DFT results

Mg5Y in Cmmm was studied in LAK, where its DOS within ~0.2 eV of EF equals 0.513 states/eV per atom.
A freestanding sheet of HfZrTaS6 (under an in-plane biaxial strain of +2.4%) was studied in DFT-PBEsol, where its DOS within ~0.2 eV of EF equals 0.366 states/eV per atom, its total energy per atom referenced to zero strain equals 12.32 meV/atom and its mean normal membrane stress (tension positive) equals 2.252 N/m.
SrAu2Ga2 in Fddd was studied in HSEsol, where its DOS within ~0.2 eV of EF equals 0.406 states/eV per atom.
La4RhAg3 in Pmm2 was studied in mBEEF, where its DOS within ~0.2 eV of EF equals 0.787 states/eV per atom.